DFT results

compound & symmetry & theory & absorption cross section per particle volume (C_abs/V) for a small sphere immersed in water, 400 to 700 nm [μm²/μm³] & absorption cross section per particle volume (C_abs/V) for a small sphere immersed in water, 700 to 1350 nm [μm²/μm³] \\
\hline
LaMgRh2 & P4/mmm & DFT-r2SCAN & 14 & 4.8 \\
Zr3NiIr2Zn2Al & Amm2, No. 38 & DFT-r2SCAN & 13 & 5.3 \\
Y5Al3 & I4/mcm, No. 140 & DFT-r2SCAN & 22 & 5.8 \\
Y3Ge2Se & Immm, No. 71 & DFT-r2SCAN & 19 & 12 \\
TiNbRu2 & P4/mmm & DFT-r2SCAN & 7.0 & 4.1 \\
IrPd5 & P-6m2, No. 187 & DFT-r2SCAN & 13 & 3.0 \\
Sc2PtSb & Amm2 & DFT-r2SCAN & 14 & 5.4 \\
Ti5PdPt2 & P-4m2, No. 115 & DFT-r2SCAN & 14 & 3.9 \\